First-principles data

Task: estimate the r²SCAN result for BaSe3 in P-421m (+2.25% biaxial strain in the (001) plane, other dimensions held).
Answer: avg. NN distance r_NN 2.648 Å, smallest first-neighbour distance of barium 3.428 Å and maximum distance from Ba to its first-shell neighbors 4.280 Å

Task: estimate the r²SCAN result for ZrSiGe in F222 (on the lattice of TiSiGe).
Answer: avg. NN distance r_NN 2.565 Å and average of the 10 shortest interatomic distances from the Zr site 2.735 Å

Task: estimate the GGA-PBE result for a two-dimensional crystal of MoReS4 (-0.8% biaxial strain in its plane).
Answer: avg. NN distance r_NN 2.394 Å, vertical height h between the lowest and highest atoms 3.300 Å, smallest first-neighbour distance of molybdenum 2.407 Å and maximum distance from Mo to its first-shell neighbors 2.461 Å

Q: What does GGA-PBE give for TiTa8AlC6 in P-6m2 (-3% uniaxial strain along [11-20], other dimensions held) (remark: doubtful: the cells may differ in a second way, such as a distortion that only some of them made, so their differences needn't come from the stated change)?
A: The avg. NN distance r_NN is 2.262 Å and the smallest first-neighbour distance of titanium is 2.916 Å.

Task: estimate the GGA-PBE result for Ti2Sn3O10 in Cmmm (+4.5% shear strain between [001] and [010]).
Answer: avg. NN distance r_NN 2.000 Å, smallest first-neighbour distance of tin 2.059 Å and maximum distance from Sn to its first-shell neighbors 2.124 Å

Q: What does GGA-PBE give for NbMn2Al in Fm-3m (+1% biaxial strain in the (001) plane, other dimensions held)?
A: The avg. NN distance r_NN is 2.614 Å, the smallest first-neighbour distance of niobium is 2.614 Å and the maximum distance from Nb to its first-shell neighbors is 2.614 Å.

Q: What does DFT-LDA give for a two-dimensional crystal of Bi3P4 (on the lattice of Bi3Se4)?
A: The avg. NN distance r_NN is 2.791 Å, the vertical height h between the lowest and highest atoms is 8.854 Å and the mean distance between the P site and its first-shell neighbors is 2.871 Å.

Q: What does r²SCAN give for Cd3BeS3Se in R3m (+4.5% shear strain between [1-100] and [11-20])?
A: The avg. NN distance r_NN is 2.312 Å, the smallest first-neighbour distance of beryllium is 2.136 Å and the maximum distance from Be to its first-shell neighbors is 2.292 Å.

Task: estimate the GGA-PBEsol result for a two-dimensional crystal of HfNbSe4.
Answer: avg. NN distance r_NN 2.608 Å, vertical height h between the lowest and highest atoms 3.274 Å, lattice parameter along the a axis 3.550 Å, unit cell dimension b 6.174 Å and average of the 6 shortest interatomic distances from the Nb site 2.602 Å

Q: What does GGA-PBEsol give for Si4CGe3 in Amm2 (+1% uniaxial strain along [010], other dimensions held)?
A: The avg. NN distance r_NN is 2.210 Å, the smallest first-neighbour distance of carbon is 2.107 Å and the maximum distance from C to its first-shell neighbors is 2.122 Å.

Q: What does r²SCAN give for SrV2O6 in Fm-3m (on the lattice of CaV2O6)?
A: The avg. NN distance r_NN is 1.937 Å and the average of the 12 shortest interatomic distances from the Sr site is 2.619 Å.

Q: What does GGA-PBE give for cubic SrF2 (+1.5% biaxial strain in the (001) plane, other dimensions held)?
A: The avg. NN distance r_NN is 2.558 Å, the smallest first-neighbour distance of fluorine is 2.558 Å and the maximum distance from F to its first-shell neighbors is 2.558 Å.

Task: estimate the GGA-PBE result for Ga2Al2NP3 in Pm (+4.5% shear strain between [010] and [001]).
Answer: avg. NN distance r_NN 2.154 Å, smallest first-neighbour distance of aluminum 1.947 Å and maximum distance from Al to its first-shell neighbors 2.312 Å

Task: estimate the GGA-PBEsol result for ordered PtGe0.5Si0.5 in Pmn2_1 (+1.5% uniaxial strain along [010], other dimensions held).
Answer: avg. NN distance r_NN 2.467 Å, smallest first-neighbour distance of germanium 2.508 Å and maximum distance from Ge to its first-shell neighbors 2.981 Å

Q: What does r²SCAN give for Y4As2Se3 in P-6m2 (on the lattice of Y4As2S3)?
A: The avg. NN distance r_NN is 2.758 Å and the average of the 4 shortest interatomic distances from the Se site is 2.690 Å.

Task: estimate the GGA-PBEsol result for MgZn13 in Fm-3c (on the lattice of NaZn13).
Answer: avg. NN distance r_NN 2.587 Å and average of the 24 shortest interatomic distances from the Mg site 3.494 Å

Task: estimate the GGA-PBE result for Hf2ZrNbN4 in P2/m (+2.4% biaxial strain in the (001) plane, other dimensions held).
Answer: avg. NN distance r_NN 2.278 Å, smallest first-neighbour distance of hafnium 2.257 Å and maximum distance from Hf to its first-shell neighbors 2.270 Å

Q: What does GGA-PBEsol give for CuInO2 in P3m1 (on the lattice of CuGaO2)?
A: The avg. NN distance r_NN is 1.959 Å and the average of the 4 shortest interatomic distances from the In site is 2.079 Å.

Task: estimate the r²SCAN result for ordered Sc0.125Ga0.5Al0.375N in Pm (-3% uniaxial strain along [100], other dimensions held).
Answer: avg. NN distance r_NN 1.904 Å, smallest first-neighbour distance of scandium 2.000 Å and maximum distance from Sc to its first-shell neighbors 2.103 Å

Task: estimate the GGA-PBEsol result for ordered Cd0.5Hg0.5S in P3m1 (+2% uniaxial strain along [0001], other dimensions held).
Answer: avg. NN distance r_NN 2.552 Å, smallest first-neighbour distance of mercury 2.561 Å and maximum distance from Hg to its first-shell neighbors 2.570 Å

Task: estimate the r²SCAN result for Ag3ScF2Cl4 in I4/mmm (on the lattice of Na3ScF2Cl4).
Answer: avg. NN distance r_NN 2.354 Å and mean distance between the Ag site and its first-shell neighbors 2.545 Å

Task: estimate the GGA-PBE result for In2GaAlSb4 in P3m1 (-3.6% biaxial strain in the (11-20) plane, other dimensions held).
Answer: avg. NN distance r_NN 2.686 Å, smallest first-neighbour distance of aluminum 2.634 Å and maximum distance from Al to its first-shell neighbors 2.692 Å

Task: estimate the PBE+D3(BJ) result for ordered W0.5Mo0.5SeTe in Pm (+3.6% shear strain between [100] and [010]).
Answer: avg. NN distance r_NN 2.608 Å, smallest first-neighbour distance of molybdenum 2.513 Å and maximum distance from Mo to its first-shell neighbors 2.893 Å

Task: estimate the GGA-PBEsol result for a two-dimensional crystal of TeMoO6 (+4.5% biaxial strain in its plane).
Answer: avg. NN distance r_NN 1.825 Å and vertical height h between the lowest and highest atoms 6.095 Å